DFT results

With GGA-PBEsol, we obtain for the (11-20) surface of KNaI2 (R-3m) (t_film = 4.7 Å) a surface energy of 0.16 J/m². With HSEsol, we obtain for Th2SiGeO8 (I-4m2) a theoretical band gap of 6.23 eV.